crystal & system & functional & largest shift of a host atom [Å] \\
\hline
famatinite-type In0.25Ga0.75N & neutral F in an interstitial position, supercell size: 32 atoms & r2SCAN meta-GGA & 0.124 \\